| Compound | Space group | System | Method | Remark | Result |
|---|---|---|---|---|---|
| tantalum palladium selenide (Ta2PdSe6) | #12 | - | LDA | - | density of states within about 0.4 eV of the Fermi level 0.205 states/eV per atom |
| MgRh2 | Fd-3m | - | HSE06 | - | density of states within about 0.4 eV of the Fermi level 0.583 states/eV per atom |
| RuRhPtAl3 | Amm2 | - | r²SCAN | - | density of states within about 0.4 eV of the Fermi level 0.213 states/eV per atom |
| intermetallic AuSnBi | #156 | - | GGA-PBEsol | - | density of states within about 0.4 eV of the Fermi level 0.521 states/eV per atom |
| barium indium nitride (Ba9In4N) | #2 | - | HSE06 | - | density of states within about 0.4 eV of the Fermi level 0.875 states/eV per atom |
| 2H-niobium disulphide | - | - | revTPSS | - | density of states within about 0.4 eV of the Fermi level 0.707 states/eV per atom |
| V6GeSb | #200 | neutral germanium-site vacancy, 32 atoms/cell | GGA-PBEsol | - | density of states within about 0.4 eV of the Fermi level 1.228 states/eV per atom |
| Sc2S | P63mc | neutral Sc vacancy (site 1 of 2), 24-atom cell | LDA | - | density of states within about 0.4 eV of the Fermi level 0.946 states/eV per atom |
| intermetallic LaAuGa2 | #166 | neutral lanthanum-site vacancy, 32 atoms/cell | GGA-PBEsol | - | density of states within about 0.4 eV of the Fermi level 0.505 states/eV per atom |
| Sc5Se4S | I4/m | neutral Sc-on-Se antisite, 30-atom cell | SCAN+rVV10 | - | density of states within about 0.4 eV of the Fermi level 0.611 states/eV per atom |
| intermetallic Hf3ZrNi6 | #8 | - | r2SCAN+rVV10 | - | density of states within about 0.4 eV of the Fermi level 0.882 states/eV per atom; energy of mixing from Zr2Ni3 and Hf2Ni3 in the Cmce structure 0.463 meV/atom |
| intermetallic Y3AuZn2 | #123 | neutral gold-site vacancy, 24 atoms/cell | r²SCAN | - | density of states within about 0.4 eV of the Fermi level 0.734 states/eV per atom |
| zirconium iridium nitride (Zr3IrN) | #63 | neutral zirconium-site vacancy (15-fold site), 30 atoms/cell | HSEsol | - | density of states within about 0.4 eV of the Fermi level 0.459 states/eV per atom |
| Heusler AlCu2Ti | - | zinc at the aluminum position, 1/8 substitution | r2SCAN+SOC | - | density of states within about 0.4 eV of the Fermi level 0.398 states/eV per atom |
| intermetallic Mg2YPt9 | #123 | cadmium at the magnesium position, 1/4 substitution | r²SCAN | - | density of states within about 0.4 eV of the Fermi level 0.749 states/eV per atom |
| tantalum molybdenum selenide (TaMo3Se8) | #44 | - | GFN1-xTB (tight binding) | doubtful: it relaxed to a cell whose proportions differ from the given one's by over 8% | density of states within about 0.4 eV of the Fermi level 0.400 states/eV per atom |
| plutonium ditelluride | #129 | neutral plutonium-site vacancy, 24 atoms/cell | GGA-PBEsol | - | density of states within about 0.4 eV of the Fermi level 2.075 states/eV per atom; spin polarisation near the Fermi level 87.30 %; net spin moment of the cell 34.1 μB; largest spin moment on one atom 4.932 μB |
| SrMgNiGa | R3m | La substituting for Sr, 1 in 8 | r2SCAN+SOC | - | density of states within about 0.4 eV of the Fermi level 0.624 states/eV per atom |
| intermetallic Ti2PdZn | #216 | - | GGA-PBEsol | - | density of states within about 0.4 eV of the Fermi level 0.871 states/eV per atom; spin polarisation near the Fermi level 69.30 %; largest spin moment on one atom 1.088 μB |
| Zr5Sb3Se | #193 | nitrogen at the selenium position, 1/4 substitution | HSE06 | - | density of states within about 0.4 eV of the Fermi level 0.425 states/eV per atom |
| ruthenium monohydride | #225 | manganese at the ruthenium position, 1/16 substitution | r²SCAN | - | density of states within about 0.4 eV of the Fermi level 0.574 states/eV per atom; spin polarisation near the Fermi level -0.07 %; net spin moment of the cell 2.668 μB; largest spin moment on one atom 3.365 μB |
| intermetallic CuAl5 | #164 | - | SCAN | - | density of states within about 0.4 eV of the Fermi level 0.381 states/eV per atom |
| tantalum niobium vanadium silicide (Ta3NbV6Si6) | #38 | tin at the tantalum position (next to 5 Si, 2 Ta and 8 V), 1/6 substitution | GGA-PBEsol | - | density of states within about 0.4 eV of the Fermi level 0.768 states/eV per atom |
| 3R-niobium(IV) selenide | #160 | tantalum at the niobium position, 14.3% Ta-doped | LDA | doubtful: the cells may differ in a second way, such as a distortion that only some of them made, so their differences needn't come from the stated change | density of states within about 0.4 eV of the Fermi level 0.704 states/eV per atom |